Computed values

A defect pair of an O vacancy and a Ta-on-Zr substitution (V_O–Ta_Zr) in m-zirconium dioxide (+1 charge state, on the oxygen site with 4 zirconium neighbors between 2.15 and 2.27 Å) was studied in r2SCAN meta-GGA (remark: the vacancy's electrons may be shared out unevenly), where its Bader charge of one O atom 2.9 Å from the defect center (lower value of the 2 types at that distance) equals -1.35 e, its net Bader charge of one oxygen atom located 2.9 Å from the center of the defect, for the higher-valued of 2 kinds of site there equals -1.27 e, its Bader partial charge q on one oxygen atom lying 3.0 Å from the defect center equals -1.28 e, its Bader partial charge q on one oxygen atom lying 3.2 Å from the defect center equals -1.37 e, its Bader charge of one O atom 3.4 Å from the defect center (lower value of the 2 types at that distance) equals -1.37 e and its net Bader charge of one oxygen atom located 3.4 Å from the center of the defect, for the higher-valued of 2 kinds of site there equals -1.30 e.

A defect pair of an O vacancy and an In-on-Hf substitution (V_O–In_Hf) in monoclinic hafnia (No. 14) (-3 charge state, on the oxygen site with 3 hafnium neighbors between 2.04 and 2.14 Å) was studied in r2SCAN meta-GGA (remark: the vacancy's electrons may be shared out unevenly), where its net Bader charge of one oxygen atom located 3.2 Å from the center of the defect, for the higher-valued of 2 kinds of site there equals -1.31 e, its Bader partial charge q on one oxygen atom lying 3.3 Å from the defect center equals -1.32 e, its Bader partial charge q on one oxygen atom lying 3.4 Å from the defect center equals -1.39 e, its Bader partial charge q on one oxygen atom lying 3.6 Å from the defect center equals -1.31 e, its Bader partial charge q on one hafnium atom lying 3.9 Å from the defect center equals 2.45 e and its Bader partial charge q on one hafnium atom lying 4.1 Å from the defect center equals 2.51 e.